Calculated properties

With r2SCAN+U, we obtain for AlWOF₅ (No. 87) a calculated band gap Eg of 1.26 eV.